| Crystal | Functional | Total dipole moment [D] |
|---|---|---|
| gaseous MoO(CH3)2Cl2 | ωB97X-D3(BJ) | 2.00 |
| gaseous Ni(EtCp)(HCOO) | ωB97X-D3(BJ) | 1.57 |
| gaseous Ti(CH3CH(CH3)O)3(HCOO) | ωB97X-D3(BJ) | 1.84 |
| gaseous Ir(cyclo[C(CH2CH2)CHCHCHCH])(CO)2 | ωB97X-D3(BJ) | 3.80 |